[DFT-LDA] rutile-type TiO2–ZrO2 superlattice with (001) interfaces, 1 and 1 cation planes in turn, stress-free, space group Cmc21, the ideal rutile cell's axes a ≤ b (remark: not checked against measurements; the cell is polar, so this may be a frozen ferroelectric's response; undoped rutile TiO2 comes out much too soft): point-charge polarization with formal ionic charges = 21.0 μC/cm2
[r2SCAN meta-GGA] scandium trialuminide (Al3Sc) (space group Pm-3m, #221), free-standing (111) slab, 0.94 nm thick,, 4 atomic layers: g(EF), electronic density of states per atom at the Fermi level = 0.558 states/(eV atom)
[optB88-vdW//rev-vdW-DF2] Al3Ta (space group I4/mmm), (211) surface, outer planes as cut: Ta/Al/Al/Al at depths of 0.0/0.4/0.8/1.3 Å, axes: 3.8 × 3.8 × 8.6 Å (remark: not checked against measurements): work function = 4.0 eV; vs lab value: Al3Ta (phase not stated): work function 3 eV (1500 K, approximate)
[transition-state theory on HSE06-D3(BJ)//r2SCAN+rVV10] amorphous SiO2 with 4.1 OH per nm², reaction [C4H7O2]* + Ru(EtCp)2 → EtCp* + [C4H7O2]Ru(EtCp) (Ru(EtCp)2 = bis(ethylcyclopentadienyl)ruthenium) at a full inhibitor layer of butanoic acid (bound by nPrCOOH + OH* → C4H7O2* + H2O; 3.4 per nm²), 1.45 nm² cell, gas at 10 Pa (remark: not checked against measurements; a higher saddle may lie on the way; from a constrained structure, not a true saddle; one patch of a glass that a learned potential made; the slab has a lower form; with estimated vibrations): log10 of the rate constant from the adsorbed state in s⁻¹ at 250 °C = -31.5
[r2SCAN meta-GGA] interstitial O at the coincidence interface of tetragonal MoSi2(110) with N-terminated TiN(111), most stable interstitial site, one solute atom per 0.71 nm², matched at 4:9 surface cells, rotated by 0.1°, TiN strained by 0.9% and 0.6% (remark: not checked against measurements; an idealized interface, with no sites tried inside the TiN): energy change on segregation from an interstitial site in bulk MoSi2 (negative if energetically favourable) = -3.62 eV
[G0W0 from r2SCAN + r2SCAN relaxation energies] monoclinic zirconia (space group P21/c, #14), Pd interstitial (remark: a lower state may be missing; less sure for a partly filled d or f shell; an unsure finite-size correction; the carriers may be the host's own; a charge may not be stable; the host's gap may be too narrow; not converged with the cell's size; not checked against measurements): trap level Et − Ev (4+/3+) = 0.34 eV
[transition-state theory on rev-vdW-DF2//r2SCAN+rVV10] Ru (0001), bare, reaction Hf(NMe2)4 → Hf(NMe2)3* + NMe2* (Hf(NMe2)4 = tetrakis(dimethylamido)hafnium) at a full inhibitor layer of butylphosphonic acid (bound by BuPO3H2 → PC4H10O3* + ½ H2; 5.7 per nm²), less one molecule per cell,, 1.57 nm² cell, gas at 10 Pa (remark: not checked against measurements; a surface atom is drawn up, over an unknown barrier; from a constrained structure, not a true saddle; the reference layer relaxed to a lower form; with estimated vibrations): log10 of the rate constant from the adsorbed state in s⁻¹ at 250 °C = -55.8
[RPBE] aluminum (Al), W–vacancy pair, in the lowest form on its migration path (remark: the same calculation in PBEsol missed its lab check): relaxation volume ΔV_rel = -11.3 Å3
[HSE06 on r2SCAN geometries] amorphous oxide with a metal composition of In:Ga:Zn = 1:2:1, O atom (bonded to 1 Ga and 2 Zn; 1.53 Å from the defect) at interstitial H (charge -1; as a hydroxyl; nearest metals Zn at 2.4 Å, Ga at 2.5 Å, Zn at 2.6 Å, Ga at 2.7 Å and Zn at 2.7 Å) (remark: such values missed their lab check; a learned potential made the glass; it may ionize in a larger cell; metals trap two of the electrons, and in HSE06 such forms are almost never as stable as charge +1): ¹⁷O QCC (C_Q) = 4.88 MHz
[r2SCAN meta-GGA] amorphous ZrB2 with one added Cu atom, relaxed from the largest voids, mean over sites (remark: not checked against measurements; a learned potential made the glass): solution energy relative to bulk Cu = 0.12 eV
[ωB97M-V/SMD//B3LYP-D4 with no outer waters] the aqueous conversion of [Co(C6H5O7)(OH)(H2O)2]²⁻ (distorted octahedral, quartet, ligand bound by 1 alcohol OH and 2 carboxyl O, protonated at coordinated alcohol O) to [Co(C6H5O7)(OH)]²⁻ (tetrahedral, quartet, ligand bound by 1 alcohol OH and 2 carboxyl O, protonated at coordinated alcohol O), balanced by liquid water; ligand, in any protonation state: citrate (remark: not checked against measurements): standard Gibbs energy change (ΔG°, 25 °C) = 10.9 kJ/mol
[r2SCAN + SOC + Boltzmann transport with a constant mean free path] Y3NiAl3Ge2 (space group P-62m, #189), r2SCAN structure (remark: the same calculation in r2SCAN missed its lab check): Hall carrier density at 295 K from the absolute value of the average Hall coefficient = 9.87 ×10²² cm⁻³, μH/λ at 295 K (mean free path λ in nm) = 0.286 cm²/Vs
[rev-vdW-DF2//r2SCAN+rVV10] Si(111), with one H on each top Si atom, etch step (*Si)SiHF2 + HF(g) → *SiH + SiHF3(g) (HF breaking the last Si-Si back bond), 1.15 nm² cell (remark: not checked against measurements): ΔE_ads before reaction (negative if bound) = -0.24 eV, E_rxn, isolated reactants to isolated products = -1.30 eV, energy of reaction from the isolated reactants to the adsorbed products, without desorption = -1.44 eV, desorption energy (E_des) of the gas-phase product = 0.14 eV
[optB88-vdW//rev-vdW-DF2] CH3Cl adsorbed on Si-terminated Mo3Si(110) (remark: the same calculation in rev-vdW-DF2 missed its lab check): Ead (negative = bound) = -0.55 eV, reaction energy to form it from the gases CH4, HCl and H2 = 0.28 eV
[one-shot HSE06 on r2SCAN+rVV10 orbitals and geometries] a free-standing (10-10) film of 6 cation layers cut from wurtzite (P63mc) AlN, 2×1 cell, with 2 H2O taken up on each face per 31 Å² cell (remark: not checked against measurements; sensitive to the arrangement of H): ionisation energy change ΔIE from the bare film (bulk band-edge reference, two-face average) = 0.82 eV
[CCSD(T)//ωB97X-D3(BJ)] the gas-phase dissociation SFCl → SF + Cl (remark: not checked against measurements): ΔE_diss(0 K) = 2.73 eV